First-principles data

MgTa2O4 (#58) by DFT-HSE06 → volume 11.1 Å³/atom
KSe2 (#36) by DFT-HSE06 → computed band gap 1.13 eV
Co2AlRh3S8 (#212) by r2SCAN+rVV10 → net moment 0.00 μB/atom
CaTh3P3 (#221) by DFT-r2SCAN → volume 27.4 Å³/atom
(101)-oriented Sr4AgHgSnSb surface (#123) by DFT-r2SCAN → surface energy 0.53 J/m2
RbXeF5 (#62) by r2SCAN+rVV10 → energy of formation -1.49 eV/atom
CsGeCl3 (#36) by r2SCAN+rVV10 → shear modulus 9 GPa, Young's modulus 23 GPa
Li2In2AlGe2As (#44) by r2SCANh → net moment 0.00 μB/atom
Pb2Bi2Te2Se3 (#164) by HSE06+D3 → energy of formation -0.46 eV/atom
MgZr3N4 (#221) by DFT-r2SCAN → resistivity at 300 K of a square wire 8 nm wide in r2SCAN 25.7 μΩ cm
CuTiNbO5 (#14), nonmagnetic calculation by DFT-HSE06 → energy of formation -2.47 eV/atom
NaGaTe2 (#36) by DD-r2SCANH with spin-orbit coupling → computed band gap 1.57 eV